DFT-PBEsol predicts that the (100) surface of TaAs2 in C2/m (12.2 Å film) has a surface energy of 1.73 J/m2.